DFT results

the reaction [ZrF3(OH)(H2O)4] ⇌ [ZrF3(OH)2(H2O)]⁻ + 2 H2O + H⁺ in aqueous solution was studied in r2SCAN-D4/SMD//B3LYP-D4 with no outer waters and a literature proton hydration energy (remark: the same calculation in ωB97M-V/SMD missed its lab check; the method's mean absolute error on like measurements is 4.0 log units), where its acidity constant pK_a at 25 °C equals 1.9.
Within ωB97M-V/C-PCM//B3LYP-D4 with no outer waters and a literature proton hydration energy, the aqueous-phase reaction C6H5N3 = C6H4N3⁻ + H⁺ (ligand, in any protonation state: benzotriazole) (remark: the same calculation in ωB97M-V/SMD missed its lab check) is found to have an acidity constant pK_a at 25 °C of 10.8.
Within PBE0-D3(BJ)/SMD//B3LYP-D4 with no outer waters and a literature proton hydration energy, the aqueous equilibrium [Co(OH)2(H2O)4] ⇌ [Co(OH)3(H2O)]⁻ + 2 H2O + H⁺ (remark: the same calculation in ωB97M-V/SMD missed its lab check; the method's mean absolute error on like measurements is 4.1 log units) is found to have an acidity constant pK_a at 25 °C of 8.6.
VO(H3SiO4)(OH)(H2O)3+ = VO(H3SiO4)(OH)2 + 2 H2O + H+ (aqueous) (ligand, in any protonation state: silicate) was studied in r2SCAN-D4/SMD//B3LYP-D4 with 12 explicit outer waters (remark: the same calculation in ωB97M-V/SMD missed its lab check; the method's mean absolute error on like measurements is 2.6 log units), where its acidity constant pK_a at 25 °C equals -7.7.